Computed values

SevenNet-0 (machine-learned potential) run on cubic MgLaScCd (space group F4̄3m), +2% uniaxial strain along [100], other dimensions held finished: strain energy = 2.228 meV per atom, uniaxial stress (tension positive) = 1.308 GPa
HSE06 run on monoclinic Zr₈AgAuIn₂ (space group C2/m), +2% biaxial strain in the (001) plane (remark: doubtful) finished: strain energy = 6.159 meV per atom
r²SCAN+D3(BJ)-ATM+SOC run on orthorhombic Ga₂TaAsO₈ (space group Cmmm), -2.4% biaxial strain in the (010) plane finished: strain energy = 25.01 meV per atom, mean biaxial stress (tension positive) = -17.28 GPa
PBEsol run on rhombohedral Li₄RaSb₂ (space group R3̄m), +1% biaxial strain in the (0001) plane, other dimensions held finished: strain energy = 1.251 meV per atom, mean biaxial stress (tension positive) = 0.787 GPa
GFN1-xTB (tight binding) run on InP, +3.6% shear strain between [110] and [001] finished: strain energy = 3.569 meV per atom, shear stress = 1.205 GPa
PET-MAD-S 1.6 (machine-learned potential) run on tetragonal Mg₂ZnO₃ (space group I4/mmm), +2.4% uniaxial strain along [110] finished: strain energy = 3.570 meV per atom, uniaxial stress (tension positive) = 4.860 GPa
r2SCAN run on cubic PoO₂ (space group Fm3̄m), +2% biaxial strain in the (001) plane finished: strain energy = 13.06 meV per atom, mean biaxial stress (tension positive) = 7.536 GPa
LDA run on monoclinic Pb₂Cd₂S₃Te (space group Pm), +1.5% uniaxial strain along [010] finished: strain energy = 0.747 meV per atom, uniaxial stress (tension positive) = 0.559 GPa
r²SCAN+rVV10 run on trigonal GeZr₂S₃Se₃ (space group P3m1), +1.5% biaxial strain in the (10-10) plane, other dimensions held finished: strain energy = 2.782 meV per atom, mean biaxial stress (tension positive) = 1.228 GPa
SevenNet-0 (machine-learned potential) run on zinc-blende BP (space group F-43m), +3% shear strain between [110] and [001] finished: strain energy = 2.917 meV per atom, shear stress = 2.687 GPa
PBEsol run on RuIn3 (space group P42/mnm), +1.6% uniaxial strain along [110] finished: strain energy = 2.300 meV per atom, uniaxial stress (tension positive) = 2.069 GPa
MACE-MPA-0 (machine-learned potential) run on wurtzite ZnTe (space group P63mc), +4.5% uniaxial strain along [0001], other dimensions held finished: strain energy = 15.12 meV per atom, uniaxial stress (tension positive) = 3.405 GPa
LDA+SOC run on tetragonal Sr₂PtH₄ (space group I4/mmm), +2% biaxial strain in the (001) plane, other dimensions held finished: strain energy = 4.135 meV per atom, mean biaxial stress (tension positive) = 2.352 GPa
r²SCAN+D4 run on tetragonal CdS (space group P4₂/mnm), -1.2% uniaxial strain along [110] finished: strain energy = 0.465 meV per atom, uniaxial stress (tension positive) = -0.468 GPa
PBEsol run on orthorhombic Na₂GeBr₂Cl₂ (space group Cmmm), +1% uniaxial strain along [010] finished: strain energy = 0.253 meV per atom, uniaxial stress (tension positive) = 0.301 GPa
MACE-MPA-0 (machine-learned potential) run on KCd2InSe4 (space group I-42m), +3% biaxial strain in the (001) plane (remark: doubtful: it relaxed to a cell whose proportions differ from the given one's by over 8%) finished: strain energy = 1.809 meV per atom, mean biaxial stress (tension positive) = 0.317 GPa
PBEsol+D3(BJ) run on tetragonal Ag₂CdGeS₄ (space group I4̄), +0.75% biaxial strain in the (001) plane finished: strain energy = 0.344 meV per atom, mean biaxial stress (tension positive) = 0.354 GPa
PBEsol run on hexagonal MoN₂ (space group P6̄m2), -2% biaxial strain in the (0001) plane finished: strain energy = 16.46 meV per atom, mean biaxial stress (tension positive) = -14.24 GPa
MACE-MPA-0 (machine-learned potential) run on orthorhombic Ag₂CdPbS₂Se₂ (space group Fmm2), +3.6% shear strain between [100] and [010] finished: strain energy = 0.404 meV per atom, shear stress = 0.128 GPa
PET-MAD-S 1.6 (machine-learned potential) run on monoclinic InTaO₄ (space group C2/m), +1.5% uniaxial strain along [010], other dimensions held finished: strain energy = 3.014 meV per atom, uniaxial stress (tension positive) = 4.478 GPa
HISS run on ZrSi2CGe2 (space group Imm2), +3% biaxial strain in the (100) plane (remark: doubtful) finished: strain energy = 22.79 meV per atom
PBEsol run on tetragonal Mg₂Zn₂SeTe₃ (space group P4̄m2), +0.75% shear strain between [100] and [001] finished: strain energy = 0.092 meV per atom, shear stress = 0.142 GPa
BEEF-vdW run on monoclinic Li₂SnGeSe₃S (space group Cm), -1.6% biaxial strain in the (100) plane finished: strain energy = 3.003 meV per atom, mean biaxial stress (tension positive) = -1.149 GPa
rVV10 run on PbO (space group Pnma), -1% biaxial strain in the (100) plane finished: strain energy = 0.741 meV per atom, mean biaxial stress (tension positive) = -0.646 GPa